BaSiO3 [P21/c] / HSE / calculated minimum direct band gap: 6.57 eV
Pr2Pt3 [Cmce], (130) surface / r²SCAN / work function Φ: 3.1 eV
hafnium selenide (HfSe) [#187] / r²SCAN / volume per atom: 19 A^3/atom
Ge8Te7Se [#160], (11-20) surface plane / r²SCAN+rVV10 / surface energy σ: 0.5 J/m^2